Computed values

BiFLa8N2OSn3 (101) in P2_1 was studied in r²SCAN (remark: on (101), with the saddle 0.23 eV below the gas), where its ΔE‡_diss from NH3(g) (r²SCAN) equals 0.00 eV.
Within r²SCAN, the (111) surface of Ta2O5 in Pm-3m (remark: may be polar) is found to have a surface energy of 1.04 J/m^2.
Within r2SCAN+rVV10, Be3Se2Te in P6_1 is found to have a V/N of 18.8 Å³/atom.
Within r2SCAN+U, YCu31O48 in R3 is found to have a calculated energy band gap of 0.70 eV.
The (100) surface of Ba24RhN7F24 in Cm was studied in r²SCAN, where its surface energy equals 0.27 J/m^2.
Within r²SCAN, AgBa12Lu22O48Sc in P1 is found to have a calculated energy band gap of 0.58 eV.
AsCuSe (100) in Pbcn was studied in the study of adsorption in HSE06+D4 (starting from r2SCAN's structures), where its oxygen adsorption energy E_ads at the HSE06-D4 level equals 1.23 eV, its sulfur adsorption energy E_ads at the HSE06-D4 level equals 0.50 eV and its E_ads(O) − E_ads(S) (HSE06+D4) equals 0.73 eV.
Within r2SCAN+U, Gd15MgO48SiTi15 in P1 is found to have a net magnetization of 1.12 Bohr magnetons per atom.
Hg2NiS in R3m was studied in r²SCAN, where its V/N equals 20.9 Å³/atom.
Within HSE06, C3N6Tm2 in R-3c (remark: 4f moments left out) is found to have a net magnetization of 0.00 Bohr magnetons per atom.
Within r²SCAN, Ir3NbZn2 in P-3m1 is found to have a mass density of 15.10 g cm⁻³, a decomposition energy ΔEd (compound minus competing phases) of 94 meV/atom, an atomization energy per atom of 5.54 eV per atom and a density of states at the Fermi level of 0.47 per eV per atom.
BaMn2P2 in I4/mmm was studied in r²SCAN, where its frequency of the lowest Γ-point optical mode equals 75 cm^-1.
Within EOM-CCSD, FLiMgO in P4/mmm is found to have an average optical absorption energy of the F center from EOM-CCSD of 5.56 eV, an EOM-CCSD excitation energy of the lowest F-center sub-band of 5.53 eV and a splitting of the F-center band components at the EOM-CCSD level of 0.07 eV.
Within band alignment in G0W0 (on r2SCAN's bands), O6PbTi2 (10-1) in C2/m (remark: about 0.3 eV more on a face of like energy) is found to have a quasiparticle ionisation energy (IE) from G_0W_0 of 8.20 eV and a one-shot GW electron affinity at the most stable facet of 5.92 eV.
S4Sc4Se in C2/m was studied in RPBE, where its energy of nitrogen adsorption with the revised Perdew–Burke–Ernzerhof (RPBE) functional equals 0.52 eV.
The point defect V(O)^{0} in monoclinic Li2MnO3 (O-rich) was studied in r2SCAN+rVV10, where its E_form equals 3.77 eV.
AgAsSe (011) in Pnma was studied in r2SCAN+rVV10, where its work function φ equals 5.30 eV.
AlBa2LiO4 in Cmc2_1 was studied in r²SCAN, where its enthalpy of formation equals -2.80 eV per atom.
KAg2SbS4 in I-42m was studied in HSE06, where its calculated minimum direct band gap equals 2.07 eV and its calculated Eg (with SOC) equals 1.27 eV.
BPt3 in P6_322 was studied in r²SCAN, where its enthalpy of formation equals -0.19 eV per atom.
AlSbTeZn (11-20) in R3m (slab: large) was studied in the study of adsorption in HSE06 (starting from r2SCAN's structures), where its E_ads of NH3 (HSE06) equals -1.40 eV.
HgO6Sb2 in P-31m was studied in r2SCAN+rVV10, where its incompressibility equals 129 GPa.
AlCaO6SrTa in Pc was studied in r²SCAN, where its net magnetization equals 0.00 Bohr magnetons per atom.
BCuMg14S16 in Cm was studied in r2SCANh, where its enthalpy of formation equals -1.48 eV per atom.
Within a learned potential, Reuss's bound at 300 K, on a structure that the potential relaxed and DFT didn't, T′-La2CuO4 in I4/mmm is found to have a KR (300 K, MLIP) of 135.5 GPa. Experiment gives La2CuO4 (Cmce) a bulk modulus of 114.5 GPa (polycrystal, 298 K, high-density powder samples).
CsRbSn2P2 in P21/m was studied in r²SCAN, where its V/N equals 34.6 Å³/atom.
Within r2SCAN+rVV10, Hg3AsSCl in P3m1 is found to have a calculated minimum direct band gap of 2.39 eV.
RbKAgSeCl in P4/nmm was studied in r²SCAN, where its electronic dielectric permittivity εel (r2SCAN meta-GGA) equals 3.90.
NiPr2Sb2 in I-42d was studied in r2SCAN+rVV10, where its V/N equals 27.0 Å³/atom.
Within the RPA on formation and cohesion (on r2SCAN's orbitals), LiPt3 in Pm-3m is found to have a RPA formation energy of -0.39 eV per atom and a RPA atomization energy per atom of 4.94 eV per atom.
Within r²SCAN, Cs2O12Sn2W3 (110) in P2_13 is found to have a surface energy of 0.27 J/m^2.
half-Heusler HfRuSb (331) was studied in r²SCAN, where its surface energy equals 1.57 J/m^2.